Computed values

tetragonal FePdPt$_2$ (P4/mmm), under uniaxial strain of +0.75% in the [110] direction | hybrid DFT (HSE06) | net magnetic moment μ: 1.27 μ_B/atom